r2SCAN with HSE06 band edges run on C40 MoSi2, Zn_i (remark: an unsure finite-size correction; a lower state may be missing; this method missed its lab check) finished: ε(2+/0) − E_v = 0.46 eV, E_c − ε(2+/0) = 0.08 eV
DD-RSH-CAM run on monoclinic HfO2 (space group P2_1/c, no. 14), Mo_Hf (remark: less sure for a partly filled d or f shell) finished: ε(2+/+) − E_v = 2.42 eV, E_c − ε(2+/+) = 4.36 eV, ε(+/0) − E_v = 3.03 eV, E_c − ε(+/0) = 3.75 eV, ε(0/-) − E_v = 4.45 eV, E_c − ε(0/-) = 2.33 eV